We ran r2SCAN meta-GGA on Ba4N2Se in Cmcm and found that its volume is 28.7 Å³ per atom.
We ran DFT-LDA on Rb2PdSeS in C2/m, #12 and found that its volume is 26.0 Å³ per atom.